First-principles data

| Formula | Space group | Case | Theory | Remark | Result |
|---|---|---|---|---|---|
| [Cr(C2H5O7P2)(OH)(H2O)3]- in aqueous media | - | octahedral, quartet, ligand bound by 2 phosphoryl O, protonated at alcohol O and phosphoryl O; ligand, in any protonation state: 1-hydroxyethane-1,1-diphosphonate | B3LYP-D4/C-PCM with no outer waters | - | shortest bond length from Cr to the ligand's phosphoryl O 1.928 Å; longest bond length from Cr to the ligand's phosphoryl O 1.953 Å; bond length from Cr to hydroxide 1.929 Å; shortest bond length from Cr to water 2.064 Å; longest bond length from Cr to water 2.076 Å |
| monoclinic ZrO2 | P21/c | fluorine–fluorine complex (F_O–F_i), charge +1, spin 1/2, on the O site with 3 Zr at a mean 2.09 Å, about C1 symmetry, nucleus: O with 3 Zr at 2.06 to 2.16 Å, 2.45 Å from the atom with the most spin | PBEsol on HSE06 geometries | - | isotropic ¹⁷O hyperfine coupling a -16.1 MHz; axial ¹⁷O hyperfine coupling b (A∥ = a + 2b) -23.5 MHz; quadrupole coupling eQVzz/h of ¹⁷O -2.11 MHz; net spin on the atom (in its Voronoi cell) 0.150 electrons |
| Si | Fd-3m | Si_i at the Frank partial (vacancy type), Burgers vector 1/3⟨111⟩, line along ⟨110⟩, fault plane (111), core structure: 5/7 ring, with every atom fourfold, one defect per 15.4 Å of line | HSE06 on r2SCAN geometries | not checked against measurements | most stable charge state (at the core, Fermi level at mid-gap) 0.00 e; most stable charge state (in the bulk, Fermi level at mid-gap) 2 e; transition level above the bulk valence band (+2/+1, in the bulk) 0.70 eV; transition level above the bulk valence band (+1/0, in the bulk) 0.76 eV; transition level above the bulk valence band (0/-1, in the bulk) 0.96 eV |
| freestanding Hf0.5Zr0.5O2 membrane with (100) faces and 6 cation layers, derived from the polar oIII polymorph (Pca2_1) | - | polar axis c, Hf and Zr in alternate planes, at +3% biaxial strain, bare | HSE06 on r2SCAN+rVV10 geometries | not checked against measurements; it may have no barrier to the lower form; only metastable | vacuum level at the polarization's positive face minus that at its negative face -0.43 eV |
| 4H-SiC | P63mc | Al on Si's site next to Be on Si's site, 4H polytype, charge 0, spin 1/2, on the hexagonal site of Si and the quasi-cubic site of Si, about Cs symmetry, nucleus: Si with 4 C at 1.87 to 1.90 Å, 1.87 Å from the atom with the most spin, mean of 2 alike, the higher in isotropic coupling's size of 2 such | PBEsol on HSE06 geometries | the ground state is unsure; a mean over unlike nuclei or directions; may be spin-contaminated | net spin on the atom (in its Voronoi cell) 0.003 electrons |
| hexagonal La2O3 | - | carbon substituting for lanthanum (C_La), net spin 1 μB at charge +2 and 0 μB at charge +1 | HISS | the same atoms are lower as another defect | mass-weighted displacement ΔQ between the charge states (+2/+1) 4.10 amu^½ Å; largest displacement of an atom between the charge states (+2/+1) 0.26 Å |
| gaseous Si(nBu)Cl3 | - | name: butyltrichlorosilane | binary-encounter-Bethe (BEB) theory on G0W0 levels//ωB97X-D3(BJ) | this method missed its lab check | peak total electron-impact ionization cross section 24.2 Å² |
| amorphous In-Ga-Zn oxide (In:Ga:Zn = 2:1:1) | - | O atom (of a hydroxyl; neighbours In at 2.20 Å (which has 5 O), Zn at 2.27 Å (4 O), In at 2.49 Å (6 O); H at 0.977 Å; 0.98 Å from the defect) at interstitial H (charge +1; as a hydroxyl; nearest metals Zn at 2.6 Å, In at 2.6 Å, In at 2.6 Å, Zn at 3.0 Å and Ga at 3.0 Å) | r2SCAN with half a core hole | such values missed their lab check; a learned potential made the glass | shift of the onset of the O K-edge absorption (relative to the same atom without the defect) 1.87 eV; shift of the centroid of the O K-edge absorption (relative to the same atom without the defect) 1.29 eV |